With DFT-HSE06, we obtain for a neutral Ru antisite on the Zr site (RuZr) in Zr2RuGa3 (P63/mmc) (periodic cell with 36 atoms) a near-Fermi-level density of states (DOS, window half-width ≈ 0.4 eV) of 0.381 states/eV per atom.

Calculations on a Cl atom occupying a Se lattice site (ClSe) (site 1 of 3) in TaSn3S4Se4 (Pm) (1 out of 8) with HSE06+D3(BJ) yield a near-Fermi-level density of states (DOS, window half-width ≈ 0.4 eV) of 0.212 states/eV per atom.

Calculations on a neutral Al vacancy (site 3 of 3) in Mg5Al9 (R-3m) (56-atom cell, Mg-rich) with LAK (remark: doubtful: it includes the strain energy of another functional's geometry) yield a ΔEf of 0.64 eV.

With DFT-r2SCAN, we obtain for the (1 0 0) face of SrSeO3 (Pnma) (film thickness 12.5 Å) a surface formation energy of 0.33 J m⁻².

With r2SCAN+D3(BJ), we obtain for a neutral H interstitial in MgZrTa2O8 (P2) (24-atom cell, from the pure elements) a ΔEf of 1.95 eV.

Calculations on the (110) surface of Mg4MnPd5 (P4/mmm) (4.3 Å film) with DFT-PBEsol (remark: not the ground state) yield a surface formation energy of 1.34 J m⁻².

With DFT-r2SCAN, we obtain for the (10-11) face of SrOs2O6 (P-31m) (film thickness 10.2 Å) an average distance from each atom to its closest neighbor of 1.935 Å, a height difference between the highest and lowest nuclei in the film of 9.278 Å and a smallest interatomic separation of 1.748 Å.

With r2SCAN+rVV10, we obtain for the (11-20) face of Co3PdNi2 (P3m1) (film thickness 3.8 Å) a magnetization M of 1.34 μB per atom.

Calculations on a neutral native Hg interstitial (Hg_i) in Rb5Hg19 (I4/m) (24-atom host supercell, Rb-rich regime) with DFT-r2SCAN yield a ΔEf of 0.87 eV.

With r2SCAN+D3(BJ)-ATM, we obtain for SnPt2O6 (C2/m) (remark: doubtful) an orientationally averaged effective hole mass (harmonic average) of 2.315 m0.

Calculations on the (0 1 0) face of Sr6S5Se (C2/m) (film thickness 6.4 Å) with DFT-r2SCAN yield a conduction band minimum below the vacuum level of 2.10 eV.

With DFT-PBEsol, we obtain for Ti3Cu4Al2 (P-3m1) a near-Fermi-level density of states (DOS, window half-width ≈ 0.4 eV) of 0.613 states/eV per atom, a spin polarisation of the electronic states near the Fermi level of 13.09 % and a max. atomic spin moment ms of 0.504 Bohr magnetons.

Calculations on MgLi2SiSe2S2 (C2) with DFT-HSE06 yield an orientationally averaged effective hole mass (harmonic average) of 1.283 m0 and a ΔE_mix vs. I-42m MgLi2SiS4 and I-42m MgLi2SiSe4 of 2.922 meV/atom.

With SOGGA, we obtain for the (0 1 0) face of NaMn3O6 (C2/m) (film thickness 4.2 Å) (remark: doubtful: it includes the strain energy of another functional's geometry) a surface formation energy of 1.41 J m⁻².

With PET-OMat-S (machine-learned potential), we obtain for the (10-10) face of Sc6Zr2Ag (P-62m) (film thickness 14.6 Å) a surface formation energy of 1.32 J m⁻².

With DFT-PBEsol, we obtain for AgCdAlTe3 (Cm) a θD^el of 177.9 K.